DFT results

We ran r2SCAN+rVV10 on a C atom (bonded to 3 H and In; one of 3 alike) of intact adsorbed InMe3 on O-terminated TiN(111) (1 ML of O on the sites of the next N layer, with H on one third of the O atoms) (surface coverage 1.08 nm⁻²) (remark: an idealized termination) and found that its minimum C–H bond length is 1.09 Å, its longest C–H bond length is 1.10 Å, its internuclear distance of the carbon-indium bond is 2.19 Å and its height h above the top non-H atom of the adsorbate-free slab is 2.8 Å.
We ran PBEsol on r2SCAN geometries on germanium incorporated on the aluminum sublattice in cubic NiAl (nickel monoaluminide) [Pm3̄m] (rich limits from the elemental reference phases or the onset of spontaneous vacancy formation, neglecting secondary compound phases) (remark: not checked against measurements) and found that its solution energy of Ge under Ni-rich conditions, relative to bulk Ge is -0.47 eV and its solution energy of Ge under Al-rich conditions, relative to bulk Ge is 0.65 eV.
We ran DFT (r2SCAN) on an O atom (bonded to 1 In, 1 Ga and 1 Zn; to 1 In, 1 Ga and 2 Zn without the defect; 3.46 Å from the defect) at interstitial H (charge -1; as a hydroxyl; nearest metals Zn at 2.4 Å, Zn at 2.5 Å, Zn at 2.7 Å, In at 3.2 Å and Ga at 3.3 Å) in underdense amorphous InGaZnO₄ of density 5.53 g/cm³ (remark: not checked against measurements; a learned potential made the glass; it may ionize in a larger cell; metals trap two of the electrons, and in HSE06 such forms are almost never as stable as charge +1; includes a lasting rearrangement of the glass; without the cell's charged background, about 0.2 eV higher per unit of positive charge; with the core hole its sign may differ) and found that its initial-state O 1s core-level binding energy shift relative to the O average in the defect-free film is -0.10 eV and its initial-state O 1s core-level binding energy shift relative to the same atom in the defect-free structure is -0.36 eV.
When a Ga atom (bonded to 4 O at 1.83 to 1.90 Å) (the lower in coupling of 2 such) in amorphous In-Ga-Zn-O (In:Ga:Zn = 1:1:2) (quenched, defect-free, sample ID 5) is calculated with DFT (r2SCAN) (remark: such values missed their lab check; a learned potential made the glass), the quadrupole interaction constant C_Q of the ⁷¹Ga nucleus is -13.6 MHz and the η (EFG) is 0.67.
When molybdenum incorporated on the silicon sublattice in 3C-carborundum [F4̄3m] (neutral defect with 2 unpaired electrons, concentration 1 × 10²⁰ cm⁻³) is calculated with r2SCAN + T-matrix and Boltzmann transport (remark: this method missed its lab check; leaves out scattering by the defect's spin or reorientation; may not be converged in the phonon mesh), the lattice thermal conductivity at room temperature with defect scattering from the mass difference only is 231 W/mK and the lattice thermal conductivity κL at room temperature including only the force-constant perturbation of the defect is 314 W/mK.
When interstitial arsenic in zinc-blende ZnSe is calculated with r2SCAN with HSE06 band edges (remark: a lower state may be missing; a charge may not be stable; the host's gap may be too narrow), the (+/2+) charge transition level above the VBM is 0.34 eV, the (+/2+) charge transition level below the CBM is 2.08 eV, the (0/+) charge transition level above the VBM is 1.44 eV, the (0/+) charge transition level below the CBM is 0.98 eV, the (-/0) charge transition level above the VBM is 1.64 eV and the (-/0) charge transition level below the CBM is 0.78 eV.
When interstitial silicon in monoclinic WO₃ (tungstic oxide) [P2₁/c] is calculated with DD-RSH-CAM (remark: a further charge may be stable; a lower state may be missing; this method missed its lab check), the max. stable charge state q is 4 e and the minimum stable charge q_min is 0.00 e.
When the reaction [C6H6N]H* + Hf(NMe2)4 → [C6H6N]Hf(NMe2)3* + HNMe2 (Hf(NMe2)4 = tetrakis(dimethylamido)hafnium) at a full inhibitor layer of aniline (bound by aniline → aniline*; 1.8 per nm²) on bare Pt(111) (1.67 nm² cell) is calculated with optB88-vdW//r2SCAN+rVV10 (remark: not checked against measurements), the ETS − E(separated reactants) is -0.62 eV, the energy barrier with respect to the adsorbed state is 0.68 eV, the ΔE_rxn (separated reactants → adsorbed products) is -1.55 eV and the reaction energy to the fully separated products, referenced to the separated reactants is -0.51 eV.
When the reaction Al(CH3)3Cl* + Cu* → Al(CH3)2Cl* + Cu(CH3)* on Cu(111) is calculated with harmonic transition-state theory on r2SCAN+rVV10//rev-vdW-DF2 (remark: the same calculation in rev-vdW-DF2 missed its lab check on barriers; the saddle is only one stage's, and another may be higher; DFT didn't follow the whole path), the log₁₀(k1/s⁻¹), forward step, per site with θ = 1 for each adsorbed reactant, T = 200 °C is 11.1, the log₁₀(k1/s⁻¹), forward step, per site with θ = 1 for each adsorbed reactant, T = 300 °C is 11.3 and the log₁₀(k1/s⁻¹), forward step, per site with θ = 1 for each adsorbed reactant, T = 400 °C is 11.5.
We ran rev-vdW-DF2 on Zr(cyclo[CCHCHCHCH])(CH3)2Cp adsorbed on Si-terminated ZrSi2(021) (axes c < a < b) (remark: this method missed its lab check) and found that its formation energy relative to Zr(s), CH₄(g) and H₂(g) is 9.47 eV.
When one copper atom on an unsupported 1T-PtSe₂ monolayer with two selenium vacancies, one on each side, at the closest possible distance is calculated with r2SCAN+rVV10 (remark: not checked against measurements; may not be converged; leaving the opening costs more), the Eb for penetration through the sheet, from the landing site is 0.89 eV.
We ran rev-vdW-DF2//r2SCAN+rVV10 on the reaction N(g) → N(surface) on N-adsorbed Ru(0001) (θ = 11.9 N/nm², initially adsorbate-free surface) (simulation cell with a 0.76 nm² cross-section parallel to the surface) (remark: r2SCAN+rVV10 missed its lab check; a rebuilt layer, which a real surface needn't reach) and found that its mean ΔE_rxn from zero up to this coverage is -5.45 eV.